DFT results

the aqueous cleavage of the Ga-P bond of Ga(OH)2(H2O)-PH2 (a cluster model of GaP) by OH⁻, 3 further explicit waters, etchant at 1 mol/L, an alternative to the lowest path found, hydrolysis by ωB97M-V/SMD//B3LYP-D4 (remark: this method missed its lab check; the metal has fewer neighbors than in many solids, so may react far more easily than its film; the metal may hold too few waters; ωB97M-V's barriers on metals are below measured ones) => ΔG‡ at 25 °C (maximum rise in G from the reactants or any prior minimum) 108.2 kJ mol⁻¹
molybdenite (molybdenum(IV) sulfide) (P6_3/mmc), W_{Mo}, 2H, expt. lattice, 0 charge state by DFT (r2SCAN) (remark: such values missed their lab check, which had only other elements) => ΔE_B(S 2p) relative to the perfect crystal (initial state, mean of 6 atoms 2.4 Å from the defect centre) 0.01 eV, ΔE_B(Mo 3d) relative to the perfect crystal (initial state, mean of 6 atoms 3.2 Å from the defect centre) -0.01 eV, ΔE_B(S 2p) relative to the perfect crystal (initial state, mean of 3 atoms 4.0 Å from the defect centre) 0.00 eV
In cluster with 2 atoms on Al(111), minimum-energy surface-parallel geometry by r2SCAN+rVV10 => smallest In-In separation within the cluster 3.07 Å, nearest-neighbor distance to a surface Al atom 2.90 Å, total Hirshfeld spin moment of the cluster 0.0 Bohr magnetons, cluster–support adhesion energy, E_adh (gas-phase cluster fixed in the adsorbed geometry as reference, positive for binding) 3.60 eV
180° domain wall on (100) in polar orthorhombic (Pca21) Hf0.5Zr0.5O2, with the tetragonal pattern reversed and the polar layers in register, cations ordered in planes that alternate along c, at +2% biaxial strain across the polar axis by DFT-PBEsol (remark: not checked against measurements) => domain wall formation energy (DWE) 322.9 mJ/m², E_b for moving the whole wall by one step via oxygen crossing the cation plane 26.9 mJ/m², change in polarisation across the wall, with O crossing the cation plane 139.7 μC/cm2